{"formula": "In-Ga-Zn oxide (amorphous, 1:2:1 metal atomic ratio)", "case": "Ga atom (bonded to 6 O; 3.86 Å from the defect) at interstitial H (charge -1; as H on metal; nearest metals Zn at 1.6 Å, In at 1.9 Å, Ga at 2.8 Å, In at 2.9 Å and In at 2.9 Å)", "xc": "DFT-r2SCAN", "remark": "not checked against measurements; a learned potential made the glass; usually not the lowest form at this charge; without the cell's charged background, about 0.2 eV higher per unit of positive charge; with the core hole its sign may differ", "initial-state Ga 1s core-level shift (CLS) from the mean Ga binding energy in the defect-free film [eV]": -0.59, "Ga 1s binding energy shift in the initial-state approximation, relative to the same atom without the defect [eV]": -0.09}
{"formula": "gaseous WCl4(OMe2)", "case": "name: tetrachloro(dimethyl ether)tungsten", "xc": "ωB97M-V//ωB97X-D3(BJ)", "remark": "not checked against measurements", "electron affinity (adiabatic) [eV]": 2.05}
{"formula": "the gas-phase ion-pair formation e⁻ + TiCp2Me → TiCp2⁺ + CH3⁻ + e⁻", "xc": "B2GP-PLYP-D3(BJ)//ωB97X-D3(BJ)", "remark": "not checked against measurements", "minimum energy thermochemically required for the reaction at 0 K [eV]": 7.89}
{"formula": "hydroxylated monoclinic ZrO2(-111) surface (4.5 bridging OH/nm²)", "case": "C atom (in C5H9O2; bonded to 4 C) of reacted tBuCOOH (split into C5H9O2 (on Zr) and H (on O)), surface coverage 0.75 nm⁻²", "xc": "PBEsol ΔSCF on r2SCAN+rVV10 geometries", "remark": "not checked against measurements; other products may be lower", "core-level C 1s binding-energy shift (relative to C bonded to 4 C in gaseous tBuCOOH) [eV]": -1.11}
{"formula": "hydroxylated α-cristobalite SiO2(101) (4.9 OH/nm², single silanols)", "case": "etch step (*O)3SiF + PF3(g) → (*O)2SiF2 + *OPF2 (PF3 breaking the Si-O back bond), computational cell spanning 1.63 nm² in the surface plane", "xc": "transition-state theory on RPBE//r2SCAN+rVV10", "remark": "r2SCAN+rVV10 missed its lab check on barriers", "log₁₀ of the barrier-crossing rate (s⁻¹ per free site) from the gas phase at 25 °C and 1 Torr": -41.6, "log₁₀ of the barrier-crossing rate (s⁻¹ per free site) from the gas phase at 250 °C and 1 Torr": -23.3, "log₁₀ of the barrier-crossing rate (s⁻¹ per free site) from the gas phase at 600 °C and 1 Torr": -13.3}
{"formula": "beta-silicon nitride", "case": "interstitial As atom (As_i), in the most stable geometry along its diffusion pathway", "xc": "DFT-HSE06", "remark": "not checked against measurements", "defect relaxation volume in charge state -1 at EF = E_VBM [Å³]": 5.7, "Ω_rel for q = -1 with EF at the conduction-band minimum [Å³]": 3.4}
{"formula": "zirconium nitride", "sg": "Fm-3m, #225", "case": "vacancies created by randomly removing N atoms, 12% of N sites, equivalent to 5.8 per 100 total lattice sites, no thermal vibrations, isotropic average", "xc": "LDA + Kubo-Greenwood on PBEsol geometries", "remark": "not checked against measurements", "residual resistivity ρ0 [μΩ cm]": 67.8, "ρ_res/c (c = defect concentration) [μΩ cm per % of sites]": 12}
{"formula": "amorphous In2O3", "case": "O atom (bonded to 4 In; 2.91 Å from the defect) at interstitial H (charge -1; as H on metal; nearest metals In at 1.8 Å, In at 2.0 Å, In at 3.1 Å, In at 3.4 Å and In at 3.4 Å)", "xc": "DFT-r2SCAN", "remark": "such values missed their lab check; a learned potential made the glass; usually not the lowest form at this charge; includes a lasting rearrangement of the glass", "¹⁷O quadrupole coupling C_Q (eQV_zz/h) [MHz]": 2.40, "η (EFG)": 0.57}
{"formula": "In-Ga-Zn oxide (amorphous, 3:2:1 metal atomic ratio)", "case": "Ga atom (bonded to 4 O; 3.82 Å from the defect) at interstitial H (charge -1; as a hydroxyl; nearest metals Zn at 2.3 Å, In at 2.5 Å, Ga at 2.6 Å, In at 2.8 Å and In at 3.4 Å)", "xc": "DFT-r2SCAN", "remark": "such values missed their lab check; a learned potential made the glass; it may ionize in a larger cell; metals trap two of the electrons, and in HSE06 such forms are almost never as stable as charge +1", "C_Q(⁷¹Ga) [MHz]": 28.9, "η (EFG)": 0.24}
{"formula": "the gas-phase dissociative electron attachment e⁻ + AlH(AsH3) → Al(AsH3)⁻ + H", "xc": "B2GP-PLYP-D3(BJ)//ωB97X-D3(BJ)", "remark": "not checked against measurements; the neutral has a lower form", "minimum energy thermochemically required for the reaction at 0 K [eV]": 2.49}
{"formula": "bcc W Σ9 (114)[1-10] symmetrical tilt grain boundary containing Co", "case": "substitutional at W site, 2.35 solute atoms/nm²", "xc": "DFT-r2SCAN", "remark": "the functionals differ on the solute's moment", "moment on the Co solute atom [μ_B]": 1.20}
{"formula": "sixth transition state in the aqueous cleavage of the Si-N bond of Si(NH2)3-NHSi(OH)3 (a cluster model of silicon nitride) by water (helped by H3PO4)", "case": "3 further explicit waters, etchant at 1 mol/L, associative path; at this point: Si-O breaks", "xc": "ωB97M-V/SMD//B3LYP-D4", "Wiberg bond order between the central Si and the leaving N": 0.78, "intrinsic atomic orbital partial charge on the central silicon atom [e]": 1.76, "IAO partial charge of the leaving nitrogen atom [e]": -1.19}
{"formula": "Cu", "sg": "Fm-3m", "case": "solute Mo on the (100) surface, unreconstructed, with the step along [011], on the vicinal (9 -1 1) surface with terraces 11.4 Å wide, one Mo per 7.6 Å of step, relative to Mo in place of a top-layer Cu atom in the terrace's middle", "xc": "RPBE on rescaled PBEsol geometries", "remark": "not checked against measurements; relaxed with another moment than this method's", "site energy for substitution of a step-edge Cu atom [eV]": 0.17, "relative energy of the solute on a first-layer Cu lattice site at the base of the step [eV]": -0.36, "site energy of the solute adsorbed at the step, with a bulk reservoir for the extra copper atom [eV]": 0.59, "E_site (solute adatom on the terrace, μ_Cu = E_bulk per atom) [eV]": 1.15}
{"formula": "O3 adsorbed on bare Ti(0001)", "case": "coverage 0.84 per nm², reacted: split into 3 × O (on Ti), 2 O-O bonds opened", "xc": "r2SCAN+rVV10", "remark": "this method missed its lab check; the slab's magnetism is unchecked; the slab's magnetism is probably much exaggerated", "adsorption energy of the reacted state relative to the gas-phase molecule (negative if exothermic) [eV]": -19.88}
{"formula": "wurtzite zinc oxide", "sg": "P63mc, #186", "case": "Ru replacing Zn (RuZn), charge +2, atom: Zn with 3 O at 1.90 to 1.91 Å, 5.3 Å from the defect", "xc": "PBEsol ΔSCF on r2SCAN geometries", "remark": "such values missed their lab check, which had only other elements", "ΔBE(Zn 2p) vs. defect-free bulk [eV]": 1.32}
{"formula": "isolated neutral Sc–Fe atom pair", "case": "lowest electronic state found, relative to the separated-atom limit", "xc": "scalar-relativistic MP2", "remark": "not checked against measurements; less sure, as one determinant describes the pair poorly; far from CCSD(T), as second order isn't enough", "pair potential V(r) at r = 1.5 Å [eV]": 0.531, "pair potential V(r) at r = 1.6 Å [eV]": -4.253, "pair potential V(r) at r = 1.8 Å [eV]": 2.223}